Calculated properties

Calculations on a recoiling Si atom in Si3N4 (β-Si3N4 structure, bonded to 4 N, 182-atom cell at 0 K, kicked along [0.23 0.03 -0.26 1], 60° from pointing at a bonded neighbour, on a line that passes 1.2 Å from the N atom 3.4 Å ahead) with r²SCAN molecular dynamics yield a maximum excursion d_max of the primary knock-on atom (PKA) following a recoil of 11.9 eV of 1.82 angstrom, a maximum excursion d_max of the primary knock-on atom (PKA) following a recoil of 14.3 eV of 2.03 angstrom, a maximum excursion d_max of the primary knock-on atom (PKA) following a recoil of 17.2 eV of 2.22 angstrom, a maximum excursion d_max of the primary knock-on atom (PKA) following a recoil of 20.6 eV of 2.41 angstrom, a maximum excursion d_max of the primary knock-on atom (PKA) following a recoil of 24.8 eV of 2.63 angstrom and a maximum excursion d_max of the primary knock-on atom (PKA) following a recoil of 29.7 eV of 2.95 angstrom.
With HISS, we obtain for an O vacancy near the interface of orthorhombic Hf0.5Zr0.5O2(100) on amorphous SiO2 (3.0 Å into the amorphous SiO2 from interface 1, at a site bonded to 2 Si) (remark: one site in one model; shallow levels aren't counted) a stable charge q for EF at the VBM of orthorhombic Hf0.5Zr0.5O2 of 2 e and a most stable charge state for EF at the conduction band minimum of orthorhombic Hf0.5Zr0.5O2 of 0.00 e.
With optB88-vdW//rev-vdW-DF2, we obtain for the dissociation step *SiCl2SiCl3 → *SiCl3 + *SiCl2 on the (110) facet of CoSi2 terminated by both Co and Si (remark: the same calculation in rev-vdW-DF2 missed its lab check) a forward activation barrier from the adsorbed reactant of 0.69 eV.
With ωB97M-V/C-PCM//B3LYP-D4, we obtain for the aqueous cleavage of the W-O bond of WO2(OH)-OWO2OH (a cluster model of WO3) by OH⁻ (3 further explicit waters, etchant at 1 mol/L, hydrolysis) (remark: this method missed its lab check; the metal has fewer neighbors than in many solids, so may react far more easily than its film; the metal may hold too few waters; ωB97M-V's barriers on metals are below measured ones; forms with a further bridge, which can be much lower, were left out) an overall free-energy barrier ΔG‡ (25 °C, largest climb from the reactants or any earlier minimum) of 63.4 kJ mol⁻¹ and a log10 of the reaction rate per bond in 1/s from the Eyring equation at 25 °C with 1 M etchant of 1.7.
With r²SCAN+rVV10, we obtain for fluorinated m-ZrO2(-111) (18.0 F/nm²) with adsorbed XeF2 (coverage 0.75 per nm², intact) (remark: the surface is metastable, as it has a lower form; a bond of the surface opens) a surface preparation energy (distortion to the adsorption geometry) of 0.46 eV, an adsorbate deformation energy of 0.14 eV, an interaction energy of the deformed adsorbate and surface of -1.54 eV, a ΔEc,nl on adsorption (nonlocal dispersion term) of -0.26 eV, a change in zero-point energy upon adsorption of 0.03 eV and a top harmonic vibrational wavenumber of the adsorbate of 581 cm-1.
With harmonic transition-state theory on RPBE//rev-vdW-DF2, we obtain for the reaction SiH3OC(CH3)(CHC(CH3)(O))* → acac* + SiH3* on Rh(211) (acac: acetylacetonate) (remark: a lower, chelated state may have been missed; the path may rise further; it probably has a faster way to split; only an estimate, as no saddle converged; further bonds break past the saddle) a log10 of the forward rate constant in s⁻¹ at 200 °C of 11.0, a log10 of the forward rate constant in s⁻¹ at 300 °C of 11.4 and a log10 of the forward rate constant in s⁻¹ at 400 °C of 11.6.
Calculations on the polar Pca2₁ phase of ZrO2 with 6.25 cat.% Mg and compensating vacancies on 3.12% of O sites (stress-free, one quasi-random Zr30Mg2O62 cell) with r2SCAN meta-GGA (remark: not checked against measurements) yield a polycrystalline bulk modulus in the Hill approximation of 192 GPa and a shear modulus (Voigt–Reuss–Hill average) of 87 GPa.
Calculations on a Ga atom (bonded to 5 O; 3.68 Å from the defect) at an O vacancy (charge 0; the missing O was bonded to 1 Ga and 3 Zn; nearest metals Ga at 1.5 Å, Zn at 1.5 Å, Zn at 2.6 Å, Zn at 2.7 Å and Ga at 3.6 Å) in non-crystalline InGaZnO4 with HSE06 on r²SCAN geometries (remark: such values missed their lab check; a learned potential made the glass) yield a C_Q (e²qQ/h) of ⁷¹Ga of 7.0 MHz.